Computed values

V3O2F6 (space group P-1) by r²SCAN+U => C11 136 GPa, C12 69.7 GPa, C13 62.8 GPa, C22 144 GPa, C23 45.9 GPa, C33 159 GPa
Cs6Cl5F (space group C2/m, no. 12) by r²SCAN+rVV10 shifted to the HSE06 gap => refractive index n (λ → ∞) 1.58, electronic dielectric constant 2.50, n at 589 nm 1.60, zero-frequency electronic birefringence Δn(0) 0.001, optical anisotropy Δn (589 nm) 0.001, Abbe number (νd) 50
Zn5CoY6 (space group Immm, no. 71) by r2SCAN meta-GGA => cell volume per atom 22.1 Å3/atom
KZnPd2F8 (space group P-1) by r²SCAN shifted to the HSE06 gap => calculated onset–gap separation (E_onset − E_gap) 0.07 eV, E_onset (direct absorption, α = 10/μm) 0.69 eV, absorption coefficient at 589 nm from direct transitions 0.00 per μm, theoretical maximum power conversion efficiency of a 0.5 μm thick solar cell from direct absorption 12.5 %
distrontium germanide (space group Fm-3m, no. 225) by r2SCAN meta-GGA => shear modulus 19.4 GPa, Young's modulus 47.9 GPa, Poisson's ratio 0.23, crystal density 3.68 g cm⁻³, bulk modulus 30.1 GPa, A^U 0.60
Mg2Zr2NiPtZn2 (space group P-4m2) by r2SCAN meta-GGA => ε″ (interband, 0.5 eV) 36, ε″ (interband, 0.75 eV) 41, ε″ (interband, 1 eV) 48, ε″ (interband, 1.25 eV) 35, ε″ (interband, 1.5 eV) 22, ε″ (interband, 2 eV) 15
PtFe3Ti4 (space group P4/mmm, no. 123) by r2SCAN meta-GGA => Ti 3d PDOS per atom integrated over occupied states 2.9, barycentre of the filled part of the Ti 3d band referenced to the Fermi energy -2.20 eV, Fe 3d PDOS per atom integrated over occupied states 6.9, barycentre of the filled part of the Fe 3d band referenced to the Fermi energy -2.07 eV, Pt 5d PDOS per atom integrated over occupied states 8.8, barycentre of the filled part of the Pt 5d band referenced to the Fermi energy -4.77 eV
Ga2Au4MgY (space group R-3m, no. 166) by r2SCAN meta-GGA => electric field gradient Vzz at Y 0.76 ×10²¹ V/m², asymmetry parameter of the electric field gradient at Y 0.00, electric field gradient Vzz at Mg 0.78 ×10²¹ V/m², asymmetry parameter of the electric field gradient at Mg 0.00, magnitude of e²qQ/h at the Mg site 3.77 MHz, highest Mg NQR frequency 1.13 MHz
InKSiF6 (space group P312, no. 149) by r²SCAN shifted to the HSE06 gap => E_onset (direct absorption, α = 1/μm) 5.35 eV, calculated onset–gap separation (E_onset − E_gap) 0.05 eV, E_onset (direct absorption, α = 10/μm) 5.73 eV, absorption coefficient at 589 nm from direct transitions 0.00 per μm, theoretical maximum power conversion efficiency of a 0.5 μm thick solar cell from direct absorption 0.0 %
Pt5Pd2Cr (space group I4/mmm, no. 139) by r2SCAN meta-GGA => Cr spin moment magnitude (with SOC) 3.05 Bohr magnetons
C7H7Ag2BrO8S (space group P-1, no. 2) by r²SCAN+rVV10 => shear modulus 8.6 GPa, Young's modulus 23.3 GPa, Poisson's ratio 0.36, crystal density 3.13 g cm⁻³, bulk modulus 23.1 GPa, A^U 8.3
Cu2PbNaBr6 (space group C2/c, no. 15) by r²SCAN+U+rVV10 => electronic density of states N(EF) with SO coupling 0.24 per eV per atom
IrZr2Si2 (space group Immm, no. 71) by r2SCAN meta-GGA => ε″ (interband, 3 eV) 11, ε″ (interband, 5 eV) 11
UCs2SCl5 (space group I4mm, no. 107) by HSE06 hybrid DFT => maximum absolute local magnetic moment on U (atomic-sphere integration) 1.09 Bohr magnetons, maximum absolute local magnetic moment on S (atomic-sphere integration) 0.10 Bohr magnetons
TlBiCuCl6 (space group C2) by r²SCAN+rVV10 => electron effective mass m* along a direction tilted 2° from the reciprocal axis a* 16 m₀
NbWMoCr (space group F-43m) by r2SCAN meta-GGA => unscreened free-carrier plasma energy ħω_p 6.53 eV, lowest plasmon energy ħω_pl 11.09 eV, percentage of solar radiation absorbed by an opaque slab 36 %, luminous transmittance of a 10 nm thick film 15 %, average interband dielectric loss factor ε″ over the 800–2500 nm band 40
BaRhAs2 (space group Cmcm) by r2SCAN meta-GGA => color coordinate L* 73, CIE a* -1, CIELAB b* 3, colour coordinate C* (CIELAB) 3
Rb3Pa2Se5Cl2 (space group I4/mmm) by r²SCAN+rVV10 => cell volume per atom 34.8 Å3/atom
PdAg2SrCl6 (space group P1, no. 1) by r²SCAN+rVV10 => cell volume per atom 23.7 Å3/atom
PaAgCl6 (space group C2/m, no. 12) by HSE06 hybrid DFT => calculated electronic band gap 2.98 eV
Ag2Mg6Ba (space group P4/mmm, no. 123) by r2SCAN meta-GGA => reflectance at a wavelength of 450 nm 81 %, reflectance at a wavelength of 550 nm 78 %, reflectance at a wavelength of 633 nm 77 %, reflectance at a wavelength of 650 nm 78 %
orthorhombic germanium selenide by r²SCAN+rVV10 => B/G 1.43, longitudinal wave velocity 3.25 km/s, transverse elastic wave velocity vt 1.95 km/s, vm 2.16 km/s, ΘD 224 K, minimum lattice thermal conductivity 0.48 W/mK
ThRb2Br2Cl4 (space group I4/mmm, no. 139) by r²SCAN+rVV10 shifted to the HSE06 gap => E_onset (direct absorption, α = 1/μm) 6.06 eV, calculated onset–gap separation (E_onset − E_gap) 0.29 eV, E_onset (direct absorption, α = 10/μm) 6.13 eV, absorption coefficient at 589 nm from direct transitions 0.00 per μm, theoretical maximum power conversion efficiency of a 0.5 μm thick solar cell from direct absorption 0.0 %
GaAg2YS4 (space group P1, no. 1) by r2SCAN meta-GGA => B/G 2.86, longitudinal wave velocity 3.90 km/s, transverse elastic wave velocity vt 1.91 km/s, vm 2.14 km/s, ΘD 226 K, minimum lattice thermal conductivity 0.54 W/mK